Computed values

## (001) surface of antipolar orthorhombic (Pbca) HfO2, long axis a, bare, lowest termination found
r²SCAN+rVV10 results
remark: not checked against measurements
surface energy: 2.21 J/m²